formula & space group & case & theory & remark & effective defect formation energy in the stoichiometric compound at low temperature [eV] \\
\hline
YAl$_{2}$ & Fd-3m & additional atom of yttrium, Al-site kick-out, with the displaced Al kept in the cell & r²SCAN + dilute-defect thermodynamics & not checked against measurements & 5.19 \\